DFT results

According to HSE06, with r2SCAN's spin-orbit correction, BaAs₂O₆ (space group P3̄1m) (wavelength: 193, thickness: 2000, diameter: 80, bias: 5, gap: HSE06, bands: semilocal) has a computed photodiode band gap of 5.59 eV. At the HSE06, with r2SCAN's spin-orbit correction level, HgGaAsCl₂ (space group Fddd) (wavelength: 355, thickness: 2000, diameter: 80, bias: 5, gap: HSE06, bands: semilocal) shows a computed photodiode band gap of 2.85 eV. At the HSE06, with r2SCAN's spin-orbit correction level, InSiSe₃ (space group C2/m) shows a computed photodiode band gap of 1.81 eV. According to HSE06, without spin-orbit coupling, wurtzite ZnS (wavelength: 355, thickness: 2000, diameter: 50, bias: 3, gap: HSE06, bands: semilocal) has a computed photodiode band gap of 3.53 eV. At the HSE06, with r2SCAN's spin-orbit correction level, BaMgBiH (space group P4/nmm) (wavelength: 980, thickness: 1000, diameter: 20, bias: 1, gap: HSE06, bands: hse06) shows a computed photodiode band gap of 0.77 eV. At the HSE06, with r2SCAN's spin-orbit correction level, BiMgO₃ (space group R3) (wavelength: 430, thickness: 400, diameter: 20, bias: 0.8, gap: HSE06, bands: semilocal) shows a computed photodiode band gap of 2.17 eV. According to HSE06, with r2SCAN's spin-orbit correction, CaPb₄Te₅ (space group C2/m) (wavelength: 850, thickness: 600, diameter: 5, bias: 1.2, gap: HSE06, bands: hse06) has a computed photodiode band gap of 0.69 eV. According to HSE06, with r2SCAN's spin-orbit correction, orange HgI₂ (space group P4₂/nmc) has a computed photodiode band gap of 1.91 eV. According to G₀W₀@r2SCAN, with r2SCAN's spin-orbit correction, CdGaAsS (space group R3m) (wavelength: 530, thickness: 600, diameter: 10, bias: 0.5, gap: G0W0, bands: semilocal) has a computed photodiode band gap of 1.56 eV. According to HSE06, without spin-orbit coupling, Mg3BN3 (space group P63/mmc) (wavelength: 470, thickness: 500, diameter: 20, bias: 1.2, gap: HSE06, bands: semilocal) has a computed photodiode band gap of 2.59 eV. At the HSE06, without spin-orbit coupling level, TiSi₃₉C₄₀ (space group Pmm2) (wavelength: 355, thickness: 2000, diameter: 80, bias: 5, gap: HSE06, bands: semilocal) shows a computed photodiode band gap of 2.20 eV. At the HSE06, with r2SCAN's spin-orbit correction level, tetragonal YOF shows a computed photodiode band gap of 6.64 eV.